compound & symmetry & system & functional & result \\
\hline
GaScO$_2$Se & P4mm, tetragonal & - & r2SCAN & average high-frequency dielectric constant 5.623; zero-frequency electronic refractive index (directional average) 2.371 \\
CsSrTlCl6 & P312 & - & r2SCAN+D4 & average high-frequency dielectric constant 2.568; zero-frequency electronic refractive index (directional average) 1.603; signed birefringence (n$_ε$ − n$_ω$) -0.068 \\
PbMg2CdTeSSe2 & P1 & - & r2SCAN & average high-frequency dielectric constant 6.085; zero-frequency electronic refractive index (directional average) 2.467 \\
Sr$_4$GeS$_5$ & I4, tetragonal & at 2 GPa & r2SCAN & average high-frequency dielectric constant 5.263; zero-frequency electronic refractive index (directional average) 2.294; signed birefringence (n$_ε$ − n$_ω$) -0.081 \\